r²SCAN+rVV10 with HSE06 band edges predicts that P on the N site in h-BN (μ_i = μ_i(pure element) for every species) (remark: not converged with the cell's size; not checked against measurements) has a defect formation enthalpy with the Fermi energy at midgap of 5.46 eV and a defect charge state q (E_F at midgap) of 0.00 e. r²SCAN with HSE06 band edges gives S on the O site in alpha-Al2O3 (μ_i = μ_i(pure element) for every species) (remark: not checked against measurements) a defect formation enthalpy with the Fermi energy at midgap of 7.03 eV and a defect charge state q (E_F at midgap) of 0.00 e. rev-vdW-DF2 with HSE06 band edges gives a Cl interstitial defect in GeAsSe (space group Pnna) (μ_i = μ_i(pure element) for every species) (remark: a lower state may be missing; not converged with the cell's size; not checked against measurements) a defect formation enthalpy with the Fermi energy at midgap of 0.23 eV and a defect charge state q (E_F at midgap) of 1 e. rev-vdW-DF2 with HSE06 band edges gives Nb on the Si site in α-Si3N4 (Wyckoff 6c, CN = 4 (N), d_avg = 1.74 Å, μ_i = μ_i(elemental phase)) (remark: not checked against measurements) a defect formation enthalpy with the Fermi energy at midgap of 2.96 eV and a defect charge state q (E_F at midgap) of 1 e. rev-vdW-DF2 with HSE06 band edges gives P on S's site in 2H-MoS2 (space group P63/mmc) (with the pure elements as reservoirs) (remark: not checked against measurements) a defect formation enthalpy with the Fermi energy at midgap of 1.15 eV and a defect charge state q (E_F at midgap) of -1 e. r²SCAN with HSE06 band edges gives As on the Hf site in ferroelectric orthorhombic HfO2 (μ_i = μ_i(pure element) for every species) (remark: not checked against measurements) a defect formation enthalpy with the Fermi energy at midgap of 8.29 eV and a defect charge state q (E_F at midgap) of -1 e. rev-vdW-DF2 with HSE06 band edges gives a F interstitial defect in ordered Hf0.5Zr0.5O2 (space group Cmmm) (μ_i = μ_i(pure element) for every species) (remark: a lower state may be missing; not checked against measurements) a defect formation enthalpy with the Fermi energy at midgap of -1.43 eV and a defect charge state q (E_F at midgap) of -1 e. HSE06 hybrid DFT predicts that Cr on the Al site in zinc-blende AlAs (μ_i = μ_i(pure element) for every species) (remark: a hybrid suits this metal reservoir poorly; not checked against measurements) has a defect formation enthalpy with the Fermi energy at midgap of 1.84 eV, a defect charge state q (E_F at midgap) of 0.00 e, an E_form at the VBM (q = +1) of 1.56 eV, an E_form at the VBM (q = 0) of 1.84 eV and an E_form at the VBM (q = -1) of 2.90 eV.